Relaxed structures from a DFT study of F at the Σ5 (310)[001] symmetric tilt grain boundary in fcc Au

They can include metastable forms and reference structures, such as a clean host or a free molecule. Learned potentials proposed many of the starting structures, and made any amorphous part.

A periodic cell (Au73F), relaxed in r2SCAN with the first 13 atoms held:
74
Lattice="4.1245 6.5214 0 -4.1245 6.5214 0 0 0 24.7819" pbc="T T T"
Au 1.026 4.708 0.21
Au -3.099 6.746 0.444
Au -0.873 2.308 0.667
Au -1.187 8.827 0.663
Au 1.033 7.198 1.321
Au -1.129 5.269 1.932
Au 3.186 5.262 1.931
Au -1.05 7.106 22.863
Au 3.113 7.107 22.861
Au 1.032 2.493 23.344
Au 1.032 8.75 23.654
Au -1.59 4.627 24.039
Au -0.486 11.145 24.031
Au 1.032 9.78 2.457
Au 1.036 3.199 2.604
Au -1.047 7.795 3.274
Au 3.117 7.793 3.271
Au 1.033 5.84 3.882
Au -3.09 5.852 3.862
Au -1.044 3.889 4.497
Au -1.011 10.414 4.511
Au 1.04 1.929 5.201
Au 1.036 8.465 5.202
Au 3.098 6.502 5.845
Au -1.024 6.493 5.867
Au 1.015 4.549 6.48
Au 1.063 11.067 6.494
Au -1.019 2.607 7.141
Au -1.025 9.113 7.137
Au -3.072 7.143 7.824
Au 1.029 7.144 7.831
Au 3.104 5.176 8.396
Au -1.025 5.202 8.538
Au 1.023 3.277 9.09
Au 1.063 9.794 9.103
Au 3.11 7.737 9.676
Au -1.022 7.782 9.763
Au -3.093 5.882 10.54
Au 1.053 5.876 10.53
Au -1.022 10.391 10.97
Au -1.024 4.13 11.277
Au 0.845 1.991 11.58
Au 1.251 8.499 11.58
F -1.01 7.74 12.472
Au 3.111 6.553 12.613
Au 1.29 4.347 13.015
Au 0.78 10.847 13.026
Au -1.038 5.856 13.68
Au -3.216 7.918 14.278
Au 1.175 7.916 14.275
Au -1.018 3.387 14.818
Au -1.037 9.841 14.893
Au -3.138 5.351 15.604
Au 1.076 5.359 15.597
Au -1.029 7.279 16.189
Au 3.1 7.292 16.245
Au 1.034 9.236 16.834
Au 1.031 2.713 16.863
Au -1.019 4.652 17.535
Au -1.041 11.182 17.527
Au -3.084 6.6 18.191
Au 1.025 6.625 18.188
Au -1.023 8.553 18.841
Au -1.042 2.051 18.864
Au 1.018 10.458 19.436
Au 1.04 3.977 19.513
Au -0.966 5.937 20.141
Au 3.028 5.94 20.142
Au -3.096 7.921 20.74
Au 1.029 7.884 20.888
Au -1.061 3.29 21.549
Au -1.004 9.809 21.538
Au -3.095 5.332 21.858
Au 1.029 5.235 22.213

A periodic cell (Au73F), relaxed in r2SCAN with the first 13 atoms held:
74
Lattice="4.1245 6.5214 0 -4.1245 6.5214 0 0 0 24.7819" pbc="T T T"
Au 1.026 4.708 0.21
Au -3.099 6.746 0.444
Au -0.873 2.308 0.667
Au -1.187 8.827 0.663
Au 1.033 7.198 1.321
Au -1.129 5.269 1.932
Au 3.186 5.262 1.931
Au -1.05 7.106 22.863
Au 3.113 7.107 22.861
Au 1.032 2.493 23.344
Au 1.032 8.75 23.654
Au -1.59 4.627 24.039
Au -0.486 11.145 24.031
Au 1.029 9.77 2.447
Au 1.034 3.168 2.598
Au -1.052 7.76 3.268
Au 3.115 7.755 3.278
Au -3.099 5.798 3.876
Au 1.04 5.786 3.879
Au -1.049 3.828 4.486
Au -1.013 10.353 4.511
Au 1.043 1.857 5.19
Au 1.026 8.388 5.188
Au -1.023 6.381 5.827
Au 3.093 6.398 5.867
Au 1.036 4.427 6.5
Au 1.036 10.938 6.516
Au -1.023 2.511 7.099
Au -1.029 8.983 7.171
Au -3.026 7.017 7.776
Au 0.974 7.021 7.788
Au 3.1 4.987 8.435
Au -1.029 5.049 8.476
Au 1.033 3.071 9.198
Au 1.043 9.582 9.215
Au 3.107 7.563 9.5
Au -1.026 7.614 9.867
Au -3.101 5.719 10.478
Au 1.053 5.719 10.475
Au -1.023 3.951 11.117
Au -1.028 10.339 11.058
Au 0.486 1.616 11.707
Au 1.623 8.126 11.715
Au -1.015 8.105 12.646
Au 1.08 4.18 12.968
Au 0.995 10.691 12.97
F -1.025 5.949 13.188
Au 3.109 6.223 13.342
Au 0.91 1.63 14.413
Au 1.172 8.135 14.408
Au -1.025 3.693 14.85
Au -1.027 10.067 14.879
Au -3.108 5.525 15.484
Au 1.06 5.522 15.488
Au -1.022 7.421 16.165
Au 3.101 7.404 16.282
Au 1.035 2.895 16.909
Au 1.037 9.419 16.873
Au -1.012 4.827 17.482
Au -1.037 11.304 17.537
Au -3.074 6.729 18.147
Au 1.027 6.747 18.166
Au -1.042 2.158 18.864
Au -1.01 8.677 18.862
Au 1.047 10.575 19.442
Au 1.023 4.081 19.529
Au -0.976 6.019 20.122
Au 3.037 6.018 20.127
Au -3.09 7.981 20.723
Au 1.029 7.939 20.886
Au -1.06 3.325 21.553
Au -1.001 9.851 21.551
Au -3.094 5.381 21.867
Au 1.029 5.259 22.209

A periodic cell (Au73F), relaxed in r2SCAN with the first 13 atoms held:
74
Lattice="4.1245 6.5214 0 -4.1245 6.5214 0 0 0 24.7819" pbc="T T T"
Au 1.026 4.708 0.21
Au -3.099 6.746 0.444
Au -0.873 2.308 0.667
Au -1.187 8.827 0.663
Au 1.033 7.198 1.321
Au -1.129 5.269 1.932
Au 3.186 5.262 1.931
Au -1.05 7.106 22.863
Au 3.113 7.107 22.861
Au 1.032 2.493 23.344
Au 1.032 8.75 23.654
Au -1.59 4.627 24.039
Au -0.486 11.145 24.031
Au 1.039 9.784 2.464
Au 1.041 3.21 2.606
Au -1.031 7.811 3.275
Au 3.13 7.806 3.274
Au -3.079 5.87 3.855
Au 1.051 5.86 3.88
Au -1.024 3.912 4.512
Au -0.998 10.431 4.516
Au 1.066 1.956 5.202
Au 1.061 8.489 5.208
Au -0.992 6.522 5.854
Au 3.135 6.519 5.854
Au 1.067 4.58 6.506
Au 1.068 11.098 6.494
Au -0.975 2.642 7.137
Au -0.992 9.17 7.164
Au -3.009 7.206 7.821
Au 1.071 7.198 7.82
Au 3.141 5.258 8.446
Au -0.986 5.221 8.454
Au 1.063 9.825 9.131
Au 1.1 3.252 9.216
Au 3.21 7.828 9.663
Au -0.976 7.835 9.78
Au 0.998 5.837 10.471
Au -2.931 5.908 10.472
Au -0.996 10.673 11.041
Au -0.999 3.923 11.082
Au 1.309 8.31 11.553
F 0.016 0.837 11.996
Au -1.306 8.339 12.477
Au 0.999 3.97 12.925
Au 1 10.68 12.971
Au -1.012 5.868 13.565
Au 2.943 5.941 13.553
Au 0.974 7.865 14.254
Au -3.21 7.861 14.359
Au -1.093 3.287 14.803
Au -1.072 9.862 14.894
Au -3.143 5.291 15.577
Au 0.983 5.254 15.567
Au -1.078 7.238 16.22
Au 3.014 7.242 16.21
Au 0.99 9.203 16.843
Au 0.973 2.676 16.896
Au -1.064 4.625 17.516
Au -1.079 11.14 17.529
Au -3.14 6.563 18.185
Au 0.993 6.586 18.176
Au -1.049 8.527 18.847
Au -1.083 2.006 18.854
Au 1.009 10.434 19.448
Au 0.997 3.958 19.516
Au -0.992 5.921 20.141
Au 3.004 5.911 20.134
Au -3.116 7.909 20.736
Au 1.013 7.865 20.891
Au -1.017 9.799 21.532
Au -1.073 3.279 21.55
Au -3.105 5.33 21.859
Au 1.025 5.228 22.207

A periodic cell (Au73F), relaxed in r2SCAN with the first 13 atoms held:
74
Lattice="4.1245 6.5214 0 -4.1245 6.5214 0 0 0 24.7819" pbc="T T T"
Au 1.026 4.708 0.21
Au -3.099 6.746 0.444
Au -0.873 2.308 0.667
Au -1.187 8.827 0.663
Au 1.033 7.198 1.321
Au -1.129 5.269 1.932
Au 3.186 5.262 1.931
Au -1.05 7.106 22.863
Au 3.113 7.107 22.861
Au 1.032 2.493 23.344
Au 1.032 8.75 23.654
Au -1.59 4.627 24.039
Au -0.486 11.145 24.031
Au 1.034 9.78 2.451
Au 1.034 3.2 2.603
Au -1.046 7.796 3.27
Au 3.117 7.792 3.27
Au 1.036 5.84 3.883
Au -3.09 5.852 3.863
Au -1.044 3.89 4.503
Au -1.009 10.414 4.503
Au 1.04 1.929 5.197
Au 1.035 8.464 5.199
Au 3.099 6.49 5.849
Au -1.023 6.496 5.853
Au 1.028 4.545 6.482
Au 1.052 11.061 6.495
Au -1.018 2.591 7.138
Au -1.025 9.117 7.132
Au -3.091 7.147 7.818
Au 1.049 7.149 7.822
Au 3.107 5.183 8.44
Au -1.024 5.203 8.467
Au 1.043 3.254 9.099
Au 1.044 9.771 9.112
Au -1.019 7.781 9.755
Au 3.109 7.793 9.754
Au -3.053 5.866 10.466
Au 1.024 5.861 10.455
Au -1.02 10.43 11.05
Au -1.016 3.953 11.074
Au 1.025 1.917 11.63
Au 1.066 8.425 11.629
Au 3.112 6.497 12.417
Au 1.016 4.455 12.96
Au 1.075 10.956 12.96
Au -1.029 6.226 13.533
Au -1.015 8.969 13.507
Au 0.669 1.286 14.296
Au 1.424 7.798 14.29
Au -1.019 3.491 14.748
F -1.019 11.024 14.738
Au -2.985 5.387 15.663
Au 0.934 5.384 15.661
Au -1.029 7.506 16.092
Au 3.103 7.257 16.404
Au 1.018 2.743 16.8
Au 1.045 9.27 16.768
Au -1.043 11.141 17.518
Au -1.023 4.614 17.563
Au -3.064 6.609 18.213
Au 0.997 6.644 18.202
Au -1.03 8.564 18.783
Au -1.05 2.037 18.951
Au 1.01 10.456 19.421
Au 1.031 3.976 19.496
Au -0.972 5.931 20.139
Au 3.018 5.937 20.148
Au -3.059 7.923 20.749
Au 0.999 7.886 20.893
Au -1.012 9.82 21.517
Au -1.066 3.287 21.562
Au -3.099 5.327 21.855
Au 1.025 5.232 22.21

A periodic cell (Au74), relaxed in r2SCAN with the first 13 atoms held:
74
Lattice="4.1245 6.5214 0 -4.1245 6.5214 0 0 0 24.7819" pbc="T T T"
Au 1.026 4.708 0.21
Au -3.099 6.746 0.444
Au -0.873 2.308 0.667
Au -1.187 8.827 0.663
Au 1.033 7.198 1.321
Au -1.129 5.269 1.932
Au 3.186 5.262 1.931
Au -1.05 7.106 22.863
Au 3.113 7.107 22.861
Au 1.032 2.493 23.344
Au 1.032 8.75 23.654
Au -1.59 4.627 24.039
Au -0.486 11.145 24.031
Au 1.032 9.786 2.439
Au 1.034 3.21 2.597
Au -1.05 7.809 3.259
Au 3.119 7.805 3.262
Au -3.092 5.87 3.847
Au 1.034 5.855 3.871
Au -1.044 3.914 4.495
Au -1.01 10.437 4.497
Au 1.036 1.96 5.181
Au 1.037 8.497 5.172
Au -1.024 6.529 5.823
Au 3.099 6.524 5.831
Au 1.038 4.582 6.467
Au 1.04 11.101 6.476
Au -1.021 2.636 7.117
Au -1.024 9.156 7.119
Au -3.086 7.198 7.785
Au 1.041 7.199 7.783
Au -1.023 5.254 8.426
Au 3.104 5.253 8.435
Au 1.043 3.312 9.069
Au 1.041 9.827 9.078
Au -1.018 7.858 9.728
Au 3.106 7.874 9.72
Au -3.061 5.92 10.409
Au 1.026 5.918 10.408
Au -1.017 10.503 11.031
Au -1.016 3.965 11.055
Au 1.026 2.029 11.635
Au 1.065 8.547 11.64
Au 3.109 6.625 12.304
Au -1.014 6.573 12.469
Au 0.951 4.565 12.976
Au 1.148 11.086 12.974
Au -1.014 9.168 13.581
Au -3.242 7.549 14.233
Au 1.212 7.541 14.236
Au -1.018 3.107 14.47
Au 3.113 5.139 14.693
Au -2.527 5.245 15.649
Au 0.496 5.232 15.651
Au -1.021 7.634 16.022
Au 3.111 7.358 16.352
Au 1.015 2.743 16.835
Au 1.062 9.274 16.791
Au -1.044 11.142 17.454
Au -1.02 4.526 17.815
Au -3.058 6.569 18.139
Au 1.008 6.595 18.13
Au -1.026 8.508 18.782
Au -1.055 1.964 18.955
Au 0.945 10.414 19.472
Au 1.091 3.947 19.566
Au 3.04 5.904 20.12
Au -0.938 5.955 20.202
Au -3.064 7.889 20.736
Au 1.037 7.865 20.897
Au -1 9.782 21.55
Au -1.055 3.281 21.557
Au -3.096 5.322 21.863
Au 1.05 5.229 22.23

A periodic cell (Au73F), relaxed in r2SCAN with the first 13 atoms held:
74
Lattice="4.1245 6.5214 0 -4.1245 6.5214 0 0 0 24.7819" pbc="T T T"
Au 1.026 4.708 0.21
Au -3.099 6.746 0.444
Au -0.873 2.308 0.667
Au -1.187 8.827 0.663
Au 1.033 7.198 1.321
Au -1.129 5.269 1.932
Au 3.186 5.262 1.931
Au -1.05 7.106 22.863
Au 3.113 7.107 22.861
Au 1.032 2.493 23.344
Au 1.032 8.75 23.654
Au -1.59 4.627 24.039
Au -0.486 11.145 24.031
Au 1.028 9.8 2.437
Au 1.028 3.245 2.605
Au -1.053 7.849 3.277
Au 3.11 7.847 3.277
Au -3.098 5.932 3.853
Au 1.027 5.928 3.891
Au -1.06 4 4.509
Au -1.011 10.522 4.513
Au 1.026 2.049 5.201
Au 1.026 8.615 5.182
Au -1.051 6.641 5.872
Au 3.1 6.641 5.874
Au 1.025 4.7 6.472
Au 1.025 11.258 6.542
Au -1.036 2.818 7.125
Au -1.039 9.34 7.132
Au 1.02 7.319 7.738
Au -3.1 7.325 7.87
Au -1.015 5.443 8.535
Au 3.058 5.443 8.531
Au 1.023 3.46 9.12
Au 1.022 10.136 9.184
Au -0.903 8.059 9.618
Au 2.947 8.055 9.607
Au 1.013 6.175 10.709
F -3.097 5.905 10.873
Au -0.985 4.108 11.03
Au -1.097 10.645 11.034
Au -3.115 8.068 11.373
Au -0.497 8.126 12.328
Au 2.502 8.115 12.309
Au 1.019 10.465 12.897
Au 1.026 3.791 12.956
Au -1.025 5.696 13.537
Au 3.07 5.701 13.539
Au -3.098 7.601 14.163
Au 1.02 7.53 14.517
Au -1.049 3.049 14.81
Au -1.03 9.579 14.823
Au -3.095 5.043 15.547
Au 1.019 4.958 15.577
Au 3.155 7.014 16.24
Au -1.103 7.014 16.251
Au 1.024 2.452 16.871
Au 1.028 9.022 16.9
Au -1.033 4.421 17.518
Au -1.04 10.943 17.512
Au 1.03 6.412 18.143
Au -3.101 6.385 18.221
Au -1.045 1.861 18.863
Au -1.023 8.384 18.861
Au 1.027 3.841 19.512
Au 1.03 10.309 19.477
Au -0.958 5.808 20.134
Au 3.015 5.804 20.131
Au -3.094 7.835 20.752
Au 1.031 7.778 20.884
Au -1.065 3.226 21.548
Au -1.002 9.745 21.539
Au -3.096 5.282 21.855
Au 1.032 5.201 22.216

A periodic cell (Au73F), relaxed in r2SCAN with the first 13 atoms held:
74
Lattice="4.1245 6.5214 0 -4.1245 6.5214 0 0 0 24.7819" pbc="T T T"
Au 1.026 4.708 0.21
Au -3.099 6.746 0.444
Au -0.873 2.308 0.667
Au -1.187 8.827 0.663
Au 1.033 7.198 1.321
Au -1.129 5.269 1.932
Au 3.186 5.262 1.931
Au -1.05 7.106 22.863
Au 3.113 7.107 22.861
Au 1.032 2.493 23.344
Au 1.032 8.75 23.654
Au -1.59 4.627 24.039
Au -0.486 11.145 24.031
Au 1.029 9.771 2.443
Au 1.036 3.168 2.598
Au -1.051 7.754 3.26
Au 3.118 7.756 3.27
Au -3.1 5.784 3.875
Au 1.044 5.778 3.877
Au -1.048 3.824 4.487
Au -1.013 10.34 4.522
Au 1.058 1.842 5.185
Au 1.012 8.376 5.184
Au -1.024 6.372 5.824
Au 3.095 6.388 5.848
Au 1.04 4.41 6.505
Au 1.034 10.923 6.524
Au -1.022 2.473 7.059
Au -1.03 8.962 7.189
Au -3.036 6.995 7.772
Au 0.985 6.996 7.776
Au -1.024 4.998 8.44
Au 3.099 4.953 8.446
Au 1.068 3.056 9.207
Au 1.005 9.576 9.214
Au 3.1 7.548 9.495
Au -1.021 7.66 9.866
Au -3.049 5.71 10.394
Au 1.008 5.696 10.394
Au -1.027 3.895 11.078
F -1.003 10.993 11.204
Au 0.511 1.596 11.668
Au 1.555 8.108 11.661
Au -1.032 8.851 12.392
Au 0.99 4.343 12.944
Au 1.084 10.867 12.953
Au -1.028 6.277 13.445
Au 3.096 6.391 13.441
Au 1.048 1.711 14.341
Au 1.012 8.226 14.329
Au -1.026 3.661 14.865
Au -1.033 10.247 14.868
Au -3.098 5.602 15.513
Au 1.035 5.603 15.512
Au -1.03 7.501 16.242
Au 3.091 7.531 16.191
Au 1.035 2.938 16.895
Au 1.024 9.46 16.858
Au -1.019 4.851 17.508
Au -1.044 11.377 17.508
Au -3.104 6.769 18.148
Au 1.038 6.789 18.172
Au -1.046 2.191 18.855
Au -1.017 8.719 18.865
Au 1.034 10.608 19.434
Au 1.024 4.113 19.529
Au -0.976 6.051 20.128
Au 3.037 6.05 20.125
Au -3.096 8 20.721
Au 1.029 7.966 20.885
Au -1.058 3.341 21.549
Au -1.007 9.866 21.542
Au -3.096 5.391 21.866
Au 1.032 5.268 22.213

A periodic cell (Au73F), relaxed in r2SCAN with the first 13 atoms held:
74
Lattice="4.1245 6.5214 0 -4.1245 6.5214 0 0 0 24.7819" pbc="T T T"
Au 1.026 4.708 0.21
Au -3.099 6.746 0.444
Au -0.873 2.308 0.667
Au -1.187 8.827 0.663
Au 1.033 7.198 1.321
Au -1.129 5.269 1.932
Au 3.186 5.262 1.931
Au -1.05 7.106 22.863
Au 3.113 7.107 22.861
Au 1.032 2.493 23.344
Au 1.032 8.75 23.654
Au -1.59 4.627 24.039
Au -0.486 11.145 24.031
Au 1.033 9.782 2.469
Au 1.034 3.21 2.61
Au -1.045 7.816 3.28
Au 3.116 7.811 3.279
Au -3.097 5.876 3.866
Au 1.04 5.865 3.889
Au -1.044 3.922 4.507
Au -1.012 10.452 4.524
Au 1.04 1.978 5.215
Au 1.031 8.515 5.22
Au -1.025 6.527 5.84
Au 3.096 6.56 5.86
Au 1.028 4.598 6.503
Au 1.048 11.117 6.515
Au -1.019 2.63 7.176
Au -1.026 9.167 7.166
Au -3.069 7.23 7.83
Au 1.02 7.224 7.834
Au 3.104 5.319 8.399
Au -1.033 5.235 8.483
Au 1.015 3.294 9.102
Au 1.063 9.811 9.115
F 3.11 7.749 9.647
Au -1.018 7.814 9.809
Au -3.091 5.896 10.447
Au 1.04 5.877 10.433
Au -1.024 10.522 10.906
Au -1.037 4.201 11.215
Au 0.51 1.867 11.505
Au 1.567 8.36 11.494
Au -1.026 8.304 12.559
Au 3.115 6.278 12.693
Au 1.177 4.185 12.996
Au 0.887 10.662 13.016
Au -1.045 5.814 13.669
Au 1.162 7.744 14.217
Au -3.215 7.757 14.226
Au -1.028 3.245 14.795
Au -1.048 9.826 14.938
Au -3.127 5.24 15.603
Au 1.045 5.241 15.597
Au -1.038 7.201 16.199
Au 3.092 7.184 16.191
Au 1.004 2.616 16.846
Au 1.044 9.138 16.815
Au -1.032 4.571 17.535
Au -1.046 11.103 17.531
Au -3.099 6.54 18.184
Au 1.024 6.563 18.171
Au -1.025 8.495 18.832
Au -1.048 1.984 18.858
Au 1.02 10.401 19.441
Au 1.028 3.927 19.505
Au -0.968 5.889 20.134
Au 3.023 5.888 20.129
Au -3.095 7.89 20.736
Au 1.028 7.842 20.882
Au -1.002 9.783 21.535
Au -1.066 3.263 21.552
Au -3.097 5.315 21.853
Au 1.031 5.221 22.208

A periodic cell (Au73F), relaxed in r2SCAN with the first 13 atoms held:
74
Lattice="4.1245 6.5214 0 -4.1245 6.5214 0 0 0 24.7819" pbc="T T T"
Au 1.026 4.708 0.21
Au -3.099 6.746 0.444
Au -0.873 2.308 0.667
Au -1.187 8.827 0.663
Au 1.033 7.198 1.321
Au -1.129 5.269 1.932
Au 3.186 5.262 1.931
Au -1.05 7.106 22.863
Au 3.113 7.107 22.861
Au 1.032 2.493 23.344
Au 1.032 8.75 23.654
Au -1.59 4.627 24.039
Au -0.486 11.145 24.031
Au 1.043 9.78 2.456
Au 1.052 3.208 2.597
Au -1.028 7.802 3.265
Au 3.146 7.799 3.261
Au 1.064 5.848 3.869
Au -3.071 5.852 3.859
Au -1.011 3.893 4.504
Au -0.971 10.407 4.515
Au 1.084 1.94 5.187
Au 1.077 8.483 5.198
Au -0.973 6.515 5.818
Au 3.147 6.522 5.822
Au 1.106 4.528 6.45
Au 1.097 11.066 6.484
Au -0.913 2.591 7.172
Au -0.987 9.121 7.217
Au -2.986 7.161 7.83
Au 1.09 7.213 7.787
Au 3.177 5.236 8.344
Au -0.914 5.209 8.351
Au 1.177 9.841 9.071
Au 1.125 3.234 9.299
Au 3.282 7.73 9.725
Au -1.076 7.697 9.843
Au 1.12 5.884 10.314
Au -0.743 10.766 10.893
Au -1.406 4.842 11.04
Au 1.261 8.413 11.472
Au -3.38 6.575 11.712
Au -0.114 2.665 12.039
Au -1.377 8.573 12.486
Au 1.393 4.732 12.867
Au 0.915 10.61 13.134
F 2.672 6.569 13.228
Au -1.099 5.979 13.633
Au 0.885 7.968 14.292
Au -3.283 7.803 14.351
Au -1.06 3.33 14.821
Au -1.178 9.94 14.948
Au 0.916 5.317 15.591
Au -3.202 5.299 15.654
Au 2.956 7.246 16.215
Au -1.129 7.241 16.255
Au 0.916 2.667 16.873
Au 0.96 9.212 16.863
Au -1.147 11.165 17.531
Au -1.102 4.611 17.566
Au -3.176 6.587 18.21
Au 0.955 6.614 18.199
Au -1.096 8.545 18.847
Au -1.113 2.028 18.892
Au 0.973 3.963 19.524
Au 0.948 10.446 19.451
Au -1.009 5.927 20.145
Au 2.982 5.913 20.143
Au -3.136 7.913 20.747
Au 0.997 7.869 20.898
Au -1.027 9.8 21.544
Au -1.09 3.282 21.567
Au -3.11 5.331 21.861
Au 1.014 5.231 22.216

A periodic cell (Au74F), relaxed in r2SCAN with the first 13 atoms held:
75
Lattice="4.1245 6.5214 0 -4.1245 6.5214 0 0 0 24.7819" pbc="T T T"
Au 1.026 4.708 0.21
Au -3.099 6.746 0.444
Au -0.873 2.308 0.667
Au -1.187 8.827 0.663
Au 1.033 7.198 1.321
Au -1.129 5.269 1.932
Au 3.186 5.262 1.931
Au -1.05 7.106 22.863
Au 3.113 7.107 22.861
Au 1.032 2.493 23.344
Au 1.032 8.75 23.654
Au -1.59 4.627 24.039
Au -0.486 11.145 24.031
Au 1.031 9.787 2.406
Au 1.035 3.196 2.58
Au -1.055 7.79 3.245
Au 3.121 7.785 3.241
Au -3.094 5.847 3.838
Au 1.033 5.828 3.85
Au -1.051 3.881 4.457
Au -1.008 10.401 4.471
Au 1.032 1.919 5.148
Au 1.035 8.453 5.132
Au -1.024 6.472 5.799
Au 3.09 6.474 5.797
Au 1.014 4.53 6.436
Au 1.054 11.043 6.449
Au -1.028 2.593 7.041
Au -1.029 9.11 7.043
Au -3.078 7.112 7.722
Au 1.018 7.12 7.735
Au 3.103 5.125 8.343
Au -1.031 5.216 8.46
Au 0.973 3.251 9.05
Au 1.099 9.759 9.07
Au 3.108 7.733 9.533
Au -1.041 7.899 9.555
Au -3.185 5.797 10.39
Au 1.165 5.793 10.379
Au -1.018 10.355 10.957
Au -1.016 4.003 11.121
Au 0.737 1.857 11.547
F -0.965 6.532 11.542
Au 1.38 8.375 11.561
Au 3.112 6.296 12.541
Au 1.138 4.245 13.047
Au -1.013 8.523 12.997
Au 0.949 10.763 13.052
Au -1.028 5.882 13.868
Au -3.357 7.709 14.259
Au 1.327 7.714 14.266
Au -1.009 3.284 14.837
Au -1.025 10.102 15.121
Au -3.055 5.32 15.715
Au 1.011 5.325 15.706
Au 3.111 7.22 16.341
Au -1.026 7.362 16.256
Au 1.002 2.671 16.881
Au 1.081 9.192 16.851
Au -1.012 4.611 17.608
Au -1.043 11.186 17.654
Au -3.057 6.593 18.261
Au 1.005 6.632 18.251
Au -1.036 2.024 18.924
Au -1.023 8.563 18.878
Au 1.033 10.437 19.477
Au 1.031 3.966 19.562
Au -0.964 5.925 20.18
Au 3.02 5.931 20.189
Au -3.086 7.915 20.773
Au 1.023 7.881 20.916
Au -1.066 3.286 21.575
Au -1.001 9.809 21.555
Au -3.096 5.333 21.876
Au 1.025 5.236 22.239

A slab (Au74F), relaxed in r2SCAN with the first 13 atoms held:
75
Lattice="4.1245 6.5214 0 -4.1245 6.5214 0 0 0 36.54" pbc="T T F"
Au -1.081 7.122 14.094
Au 3.123 7.103 14.099
Au 1.027 2.547 14.554
Au 1.032 8.751 14.861
Au -1.549 4.609 15.233
Au -0.486 11.129 15.25
Au 1.041 4.746 16.232
Au -3.088 6.739 16.375
Au -0.86 2.296 16.656
Au -1.196 8.816 16.657
Au 1.034 7.236 17.334
Au -1.137 5.313 17.918
Au 3.206 5.315 17.925
Au -1.029 9.867 6.512
Au -3.129 5.252 7.005
Au 1.081 5.253 6.985
Au -1.021 7.154 7.406
Au 3.103 7.121 7.489
Au 0.928 2.514 7.98
Au 1.157 9.041 7.959
Au -1.012 4.513 8.659
Au -1.043 11.132 8.946
Au -3.025 6.592 9.478
Au 0.98 6.623 9.467
Au -1.027 2.015 10.056
Au -1.02 8.557 10.117
Au 1.071 10.421 10.668
Au 1.002 3.96 10.755
Au -0.977 5.9 11.367
Au 3.013 5.93 11.405
Au -3.107 7.908 11.979
Au 1.025 7.862 12.123
Au -1.064 3.269 12.743
Au -1.005 9.806 12.767
Au -3.094 5.321 13.091
Au 1.008 5.262 13.466
Au 1.035 9.824 18.419
Au 1.034 3.224 18.587
Au -1.047 7.827 19.271
Au 3.113 7.833 19.271
Au -3.089 5.89 19.858
Au 1.034 5.868 19.869
Au -1.046 3.934 20.485
Au -1.01 10.459 20.485
Au 1.038 1.977 21.176
Au 1.03 8.516 21.171
Au -1.025 6.529 21.848
Au 3.093 6.534 21.834
Au 1.024 4.592 22.469
Au 1.044 11.111 22.484
Au -1.026 2.651 23.105
Au -1.032 9.162 23.103
Au -3.09 7.213 23.777
Au 1.033 7.214 23.779
Au 3.097 5.229 24.417
Au -1.029 5.253 24.471
Au 1.031 3.297 25.08
Au 1.036 9.814 25.09
Au 3.096 7.878 25.694
Au -1.029 7.829 25.783
Au -3.078 5.938 26.391
Au 1.02 5.936 26.391
Au -1.031 10.407 26.983
Au -1.028 4.134 27.072
Au 0.955 1.99 27.643
Au 1.112 8.51 27.647
Au 3.095 6.487 28.247
Au 1.328 4.463 29.107
Au 0.738 10.985 29.106
Au -1.029 2.972 29.536
Au -1.03 5.845 29.483
Au -1.029 8.734 29.452
Au -3.243 7.175 30.169
Au 1.182 7.173 30.172
F 3.093 7.895 31.277

A slab (Au73F), relaxed in r2SCAN with the first 13 atoms held:
74
Lattice="4.1245 6.5214 0 -4.1245 6.5214 0 0 0 36.54" pbc="T T F"
Au -1.081 7.122 14.094
Au 3.123 7.103 14.099
Au 1.027 2.547 14.554
Au 1.032 8.751 14.861
Au -1.549 4.609 15.233
Au -0.486 11.129 15.25
Au 1.041 4.746 16.232
Au -3.088 6.739 16.375
Au -0.86 2.296 16.656
Au -1.196 8.816 16.657
Au 1.034 7.236 17.334
Au -1.137 5.313 17.918
Au 3.206 5.315 17.925
F 3.055 5.972 5.864
Au 1.149 5.213 6.94
Au -3.272 5.231 6.968
Au -1.054 3.896 7.648
Au 3.068 7.556 7.609
Au -1.054 6.79 7.668
Au 1.306 2.513 8.032
Au 0.706 9.044 8.01
Au -1.074 11.071 8.876
Au -3.19 6.556 9.487
Au 1.079 6.575 9.475
Au -1.041 2.177 10.085
Au -1.027 8.469 10.158
Au 1.032 10.467 10.666
Au 1.012 3.993 10.781
Au -1.004 5.866 11.307
Au 3.014 5.933 11.419
Au -3.115 7.917 11.977
Au 1.008 7.851 12.113
Au -1.083 3.277 12.723
Au -0.995 9.785 12.783
Au -3.093 5.336 13.095
Au 1.009 5.265 13.462
Au 1.034 9.826 18.419
Au 1.034 3.228 18.588
Au -1.046 7.833 19.274
Au 3.112 7.836 19.274
Au -3.088 5.893 19.86
Au 1.032 5.874 19.874
Au -1.046 3.939 20.485
Au -1.012 10.465 20.486
Au 1.037 1.982 21.178
Au 1.031 8.523 21.175
Au 3.093 6.54 21.84
Au -1.026 6.539 21.852
Au 1.022 4.602 22.474
Au 1.046 11.12 22.489
Au -1.026 2.658 23.106
Au -1.033 9.174 23.109
Au -3.084 7.225 23.781
Au 1.028 7.227 23.784
Au 3.097 5.234 24.414
Au -1.029 5.264 24.483
Au 1.015 3.315 25.08
Au 1.054 9.833 25.091
Au 3.095 7.869 25.697
Au -1.028 7.836 25.793
Au -3.086 5.937 26.403
Au 1.027 5.934 26.403
Au -1.031 10.431 27.003
Au -1.028 4.201 27.16
Au 0.965 2.032 27.591
Au 1.102 8.55 27.597
Au 3.094 6.441 28.276
Au 1.267 4.419 29.143
Au 0.799 10.943 29.139
Au -1.028 8.758 29.484
Au -1.03 2.757 29.61
Au -1.028 5.738 29.767
Au -3.261 7.237 30.055
Au 1.204 7.236 30.061
